Simulation summary

r2SCAN+rVV10 gives AgGaSe2 (110) covered by MgSiAs2 (110) a W_sep of 1.34 J m⁻², a d_min across the interface of 2.35 Å and an interface dipole of -0.21 eV.
r2SCAN gives the interface between ScB12 and 3C-SiC (100) an energy per unit interface area of 2.16 J m⁻².
r2SCAN with HSE06 band edges gives the interface between Re and 4H-SiC (0001) (remark: this method failed its lab check) an electron injection barrier of 1.59 eV and a hole injection barrier of 1.55 eV. Experimentally, Re on SiC (6H) has a Schottky barrier for electrons of 0.8 eV (single crystal, (0001) face, 298 K, n-type, Si-face, XPS).
r2SCAN+rVV10 with HSE06 band edges gives F-43m YNiSb(110) on F-43m SiC(110) a VBM of YNiSb relative to SiC of 1.46 eV and a CBM of YNiSb relative to SiC of -0.36 eV.
r2SCAN+rVV10 with HSE06 band edges predicts that the Nb2GaC (0001)/RbLuSe2 (0001) interface (remark: this method failed a lab check: a barrier's change between two metals on one substrate) has an electron injection barrier of 2.65 eV and a hole injection barrier of 0.01 eV.
r2SCAN+rVV10 with HSE06 band edges gives 1L ZrSe2 on an Al (100) electrode (remark: this method failed a lab check: a barrier's change between two contacts, against spectra) an electron injection barrier of 0.261 eV and a hole injection barrier of 0.782 eV.
HSE06 + spin-orbit coupling gives the InAs–Al0.625Ga0.375Sb heterointerface, strained to In0.9375Ga0.0625As (110) a CBM of Al0.625Ga0.375Sb relative to InAs of 1.284 eV, a VBM of InAs relative to Al0.625Ga0.375Sb of -0.420 eV, a calculated bandgap of InAs of 0.318 eV and a calculated bandgap of Al0.625Ga0.375Sb of 1.183 eV.
r2SCAN+rVV10 gives Ni2Si (100) covered by PtSi (011) a W_sep of 3.13 J m⁻², a minimum atom–atom distance between film and substrate of 2.20 Å and a ΔΦ (PtSi relative to Ni2Si) of 0.45 eV.
r2SCAN with HSE06 band edges predicts that crystalline Ta3HfC4/a-HfO2, with 2 O/nm² at the interface (remark: a learned potential made the glass; doubtful) has a hole injection barrier of 3.105 eV.
r2SCAN+rVV10 gives GaAs (110) covered by CdSiAs2 (110) a W_sep of 1.51 J m⁻², a d_min across the interface of 2.40 Å and an interface dipole of -0.09 eV.
r2SCAN+rVV10 gives InGaAs2 (112) [zincblende (110)] covered by Ba2MgWO6 (110) a W_sep of 0.72 J m⁻², a minimum atom–atom distance between film and substrate of 2.18 Å and an interface dipole of -1.20 eV.
r2SCAN+rVV10 predicts that Pd (100) covered by AuSn4 (001) has a W_sep of 3.32 J m⁻², a minimum atom–atom distance between film and substrate of 2.56 Å and a ΔΦ (AuSn4 relative to Pd) of -0.80 eV.
r2SCAN+rVV10 predicts that the GaAs (110)/InGaAs2 (112) [zincblende (110)] heterojunction, lattice match 2 (remark: not checked against measurements) has a VBM of GaAs relative to InGaAs2 of -0.11 eV and a CBM of GaAs relative to InGaAs2 of 0.58 eV.
r2SCAN with HSE06 band edges predicts that Ag3Rh on amorphous ZrO2 (remark: a learned potential made the glass; doubtful) has a hole injection barrier of 3.733 eV.
r2SCAN+rVV10 with HSE06 band edges predicts that the Pb2ZrTiO6 (100) [perovskite (110)]/Bi2S3 (100) heterojunction has a VBM of Pb2ZrTiO6 relative to Bi2S3 of -0.83 eV.
r2SCAN with hybrid band edges gives the In2AsP–a-ZrO2 interface (remark: a learned potential made the glass; this method failed its lab check) a conduction-edge offset (ZrO2 relative to In2AsP) of 2.43 eV and a valence-edge offset (barrier for holes) of 2.275 eV.
a dielectric-dependent hybrid + spin-orbit coupling gives the BaTiO3–PbTiO3 heterointerface, strained to PbTiO3 (001) a VBM of BaTiO3 relative to PbTiO3 of -0.841 eV, a calculated bandgap of BaTiO3 of 3.198 eV and a calculated bandgap of PbTiO3 of 2.467 eV.
r2SCAN predicts that Sb_Si substitutional impurity at the Ti5Si3(0001)∥Si(111) interface (impurity sheet density 0.65×10¹⁴ cm⁻²) (remark: the contact is strongly strained; the reference site may not be converged; an idealized interface; this method failed its lab check) has a segregation energy from bulk Si of -0.92 eV and an energy of segregation to the interface from within Ti5Si3 of -0.44 eV.
r2SCAN with hybrid band edges predicts that the GaN–a-Nd0.7Hf0.3O1.65 interface (remark: a learned potential made the glass; this method failed a lab check: barrier for electrons; 4f levels left out) has a conduction-edge offset (Nd0.7Hf0.3O1.65 relative to GaN) of 1.806 eV.
r2SCAN with HSE06 band edges predicts that Y5Si3 on Si(111), with segregated C (remark: this method failed its lab check) has an electron injection barrier of 0.35 eV and a hole injection barrier of 0.77 eV.
r2SCAN+rVV10 predicts that a film of Co (0001) on BaO-terminated BaTiO3 (001) (cubic perovskite structure) (remark: the interface didn't stay intact; this method failed a lab check: a work of adhesion's change between two substrates) has a W_sep of 0.88 J m⁻², a W_adh (upper limit 2 × metal surface energy) of 0.88 J m⁻² and a Young–Dupré contact angle of 131 deg.
a dielectric-dependent hybrid + spin-orbit coupling predicts that the Ba0.5Pb0.5SnO3–SrZr0.75Hf0.25O3 heterointerface, strained to Ba0.5Pb0.5SnO3 (001) has a VBM of Ba0.5Pb0.5SnO3 relative to SrZr0.75Hf0.25O3 of 0.378 eV, a calculated bandgap of Ba0.5Pb0.5SnO3 of 3.025 eV and a calculated bandgap of SrZr0.75Hf0.25O3 of 6.032 eV.
r2SCAN+rVV10 predicts that SrAg5 (0001) covered by RhSi (111) has a W_sep of 2.44 J m⁻², a minimum atom–atom distance between film and substrate of 2.52 Å and a ΔΦ (RhSi relative to SrAg5) of 1.34 eV.
r2SCAN+rVV10 with HSE06 band edges gives the Rb3AuO (110)/CaTe (100) heterojunction a VBM of Rb3AuO relative to CaTe of 1.51 eV and a CBM of Rb3AuO relative to CaTe of 0.46 eV.
r2SCAN+rVV10 with HSE06 band edges gives the B6P (0001)/cubic HfO2 (111) heterojunction a VBM of B6P relative to HfO2 of 1.96 eV and a CBM of B6P relative to HfO2 of -0.27 eV.
r2SCAN predicts that AgAl/a-Al2O3 (remark: a learned potential made the glass; this method failed a lab check: effective work function on HfO₂) has an effective work function of 3.739 eV.
r2SCAN+rVV10 predicts that a film of RuAl (110) on NaCl (001) (rock salt structure) has an interfacial separation of 2.84 Å.
r2SCAN+rVV10 with HSE06 band edges predicts that the CoS2 (100)/Cs2Se3 (010) interface (remark: this method failed a lab check: a barrier's change between two metals on one substrate) has an electron injection barrier of 1.06 eV and a hole injection barrier of 0.58 eV.
r2SCAN predicts that the interface between GdSi and Si (100), with segregated In has an energy per unit interface area of 0.81 J m⁻².
r2SCAN predicts that the interface between TaGe2 and ZnO (10-10) has an energy per unit interface area of 0.13 J m⁻².
r2SCAN+rVV10 gives Pnma Sb2S3(100) on I-4 Cu2ZnSnSe4(100) a W_sep of 0.49 J m⁻², a minimum atom–atom distance between film and substrate of 2.22 Å and an interface dipole of -0.26 eV.
r2SCAN+rVV10 with HSE06 band edges gives Fm-3m ErSb(100) on Immm RbO(001) (remark: this method failed a lab check: a barrier's change between two metals on one substrate; 4f levels left out) an electron injection barrier of 2.66 eV and a hole injection barrier of 0.84 eV.